First-principles data

YLuCl2Br4 (C2), +0.75% biaxial strain in the (001) plane | r²SCAN+D3(BJ) | V/N: 33.2 Å3/atom
TaCoNiAl (F-43m, cubic) | PET-OMat-S (machine-learned potential) | V/N: 13.2 Å3/atom
Sc10MnRu (P-1, triclinic) | HSE06 hybrid DFT | V/N: 22.3 Å3/atom
MgIn2GeN4 (Pmm2, orthorhombic) | DFT (PBEsol) | V/N: 13.3 Å3/atom